{"compound": "CuPt-ordered GaAlAs2", "method": "LDA", "computed band gap [eV]": 0.87}
{"compound": "hexagonal ScGaGe", "space_group": "P63/mmc, #194", "method": "PBEsol", "computed band gap [eV]": 0.00}
{"compound": "tetragonal SrAl4", "space_group": "I4/mmm, #139", "system": "under biaxial strain of +1.5% in the (110) plane", "method": "PBEsol", "computed band gap [eV]": 0.00}
{"compound": "ferroelectric orthorhombic hafnium oxide", "method": "r2SCAN", "computed band gap [eV]": 4.86, "lab value": "HfO2 (phase not stated): band gap = 5.68 eV"}